Simulation summary

DFT-LDA gives AlGa4NP4 (P1) (remark: doubtful: it includes the strain energy of another functional's geometry) a mixing energy relative to Al5NP4 and Ga5NP4 in the I-4 structure of -7.803 meV atom⁻¹.